First-principles data

Formula, System, Method, Result
first-order saddle point on the gas-phase protolysis pathway from Sn(CH3O)(CH3)3 + CH3OH to Sn(CH3O)2(CH3)2 + CH4, singlet path, ωB97X-D3(BJ), d(H–C) of the forming bond 1.50 Å; Mayer bond index for the forming H-C bond 0.42
first-order saddle point on the gas-phase protolysis pathway from SiH(CH3)3 + H2 to SiH2(CH3)2 + CH4, singlet path, ωB97X-D3(BJ), d(H–C) of the forming bond 1.35 Å; Mayer bond index for the forming H-C bond 0.38
intermediate of the gas-phase protolysis Ru(C2H5)Cp(CO)2 + CH3OH → Ru(CH3O)Cp(CO)2 + C2H6, "singlet, in which the incoming O or N is bound to a CO's carbon", ωB97X-D3(BJ), r(H–C) for the bond made in the reaction 1.13 Å; Mayer bond order (MBO) of the H–C bond created during the reaction 0.80
transition state of the gas-phase protolysis Pt(CH3)2(cod) + CH3SH → Pt(CH3S)(CH3)(cod) + CH4, "singlet path; cod: 1,5-cyclooctadiene", ωB97X-D3(BJ), d(H–C) of the forming bond 1.50 Å; Mayer bond index for the forming H-C bond 0.32